DFT results

RPBE gives the (112) CaCoPt4AuSn surface in P4/mmm, tetragonal (remark: on (112), O next to Au and Ca, H to Pt) a RPBE dissociative adsorption energy of H2O (adjacent fragments) of -0.12 eV.

RPBE predicts that the (010) Ni7Ge3 surface in Cmmm, orthorhombic (remark: on (010), O next to Ge and Ni, H to Ni) has a RPBE dissociative adsorption energy of H2O (adjacent fragments) of 0.15 eV.

RPBE predicts that the (100) B1 NbC surface (remark: on (100), O next to Nb, H to C) has a RPBE dissociative adsorption energy of H2O (adjacent fragments) of 0.07 eV.

RPBE predicts that the (110) surface of Co3B in I-4 (remark: on (110), next to Co) has a RPBE dissociative adsorption energy of H2O (adjacent fragments) of -0.34 eV.